Crystal & Space group & System & Method & Remark & Result \\
\hline
tetragonal MnGaGe & P4/nmm, #129 & - & PBEsol+DMFT & - & maximum long-time d-shell magnetic moment in the paramagnetic phase 1.816 Bohr magnetons; instantaneous d-shell moment (maximum over sites) 2.515 Bohr magnetons \\
Heusler FeCo2Ge & Fm-3m & In substituting for Fe, 1 in 8 & PBEsol+DMFT & - & maximum long-time d-shell magnetic moment in the paramagnetic phase 2.576 Bohr magnetons; instantaneous d-shell moment (maximum over sites) 2.761 Bohr magnetons \\
antiperovskite MgCo3C & - & Cu at the Mg position (CuMg), 12.5% Cu & PBEsol+DMFT & - & maximum long-time d-shell magnetic moment in the paramagnetic phase 0.395 Bohr magnetons; instantaneous d-shell moment (maximum over sites) 1.446 Bohr magnetons \\
hexagonal VPt3 & P63/mmc, #194 & (0001) surface plane, 8.9 Å film & PBEsol+DMFT & - & maximum long-time d-shell magnetic moment in the paramagnetic phase 1.049 Bohr magnetons; instantaneous d-shell moment (maximum over sites) 2.170 Bohr magnetons; m*/m_band 1.478 \\
orthorhombic TaNb3O8 & Immm, #71 & - & PBEsol+DMFT & - & maximum long-time d-shell magnetic moment in the paramagnetic phase 0.194 Bohr magnetons; instantaneous d-shell moment (maximum over sites) 1.439 Bohr magnetons; m*/m_band 1.148 \\
monoclinic Ni4In3Bi3 & Pm, #6 & Mn at the Ni position (MnNi) (site 3 of 4), 12.5% Mn & PBEsol+DMFT & - & maximum long-time d-shell magnetic moment in the paramagnetic phase 3.513 Bohr magnetons; instantaneous d-shell moment (maximum over sites) 3.651 Bohr magnetons \\
tetragonal La3Ni2N3P2 & I4/mmm, #139 & - & PBEsol+DMFT & - & maximum long-time d-shell magnetic moment in the paramagnetic phase 0.018 Bohr magnetons; instantaneous d-shell moment (maximum over sites) 0.782 Bohr magnetons \\
hexagonal V4C2PS & P-6m2, #187 & neutral vacancy on the S sublattice (v_S), 32-atom cell & PBEsol+DMFT & - & maximum long-time d-shell magnetic moment in the paramagnetic phase 0.210 Bohr magnetons; instantaneous d-shell moment (maximum over sites) 1.810 Bohr magnetons \\
cubic CrAsSe & P213, #198 & - & PBEsol+DMFT & - & maximum long-time d-shell magnetic moment in the paramagnetic phase 3.337 Bohr magnetons; instantaneous d-shell moment (maximum over sites) 3.545 Bohr magnetons \\
monoclinic Na2InRhSe4 & P2/m, #10 & - & PBEsol+DMFT & - & maximum long-time d-shell magnetic moment in the paramagnetic phase 0.000 Bohr magnetons; instantaneous d-shell moment (maximum over sites) 1.155 Bohr magnetons \\
CuAl2-type FeSn2 & - & Re substituting for Sn, 1 in 16 & PBEsol+DMFT & not the ground state & maximum long-time d-shell magnetic moment in the paramagnetic phase 1.216 Bohr magnetons; instantaneous d-shell moment (maximum over sites) 2.012 Bohr magnetons \\
tetragonal LaNbPO & P4/nmm, #129 & N at the O position (NO), 1 in 8 & PBEsol+DMFT & - & maximum long-time d-shell magnetic moment in the paramagnetic phase 0.180 Bohr magnetons; instantaneous d-shell moment (maximum over sites) 1.721 Bohr magnetons \\
trigonal NiAu2Ga2 & P3m1, #156 & - & PBEsol+DMFT & - & maximum long-time d-shell magnetic moment in the paramagnetic phase 0.057 Bohr magnetons; instantaneous d-shell moment (maximum over sites) 0.975 Bohr magnetons; m*/m_band 1.163 \\
monoclinic Mg2MnO3 & C2/m, #12 & Li at the Mg position (LiMg), 1 in 8 & PBEsol+DMFT & - & maximum long-time d-shell magnetic moment in the paramagnetic phase 4.832 Bohr magnetons; instantaneous d-shell moment (maximum over sites) 4.848 Bohr magnetons \\
cubic Fe7Al4Ge6 & Im-3m, #229 & Cu at the Fe position (CuFe) (6-fold site), 1 in 14 & PBEsol+DMFT & - & maximum long-time d-shell magnetic moment in the paramagnetic phase 1.032 Bohr magnetons; instantaneous d-shell moment (maximum over sites) 1.909 Bohr magnetons \\
hexagonal CaCo6Sb4 & P-6m2, #187 & - & PBEsol+DMFT & - & maximum long-time d-shell magnetic moment in the paramagnetic phase 0.381 Bohr magnetons; instantaneous d-shell moment (maximum over sites) 1.446 Bohr magnetons \\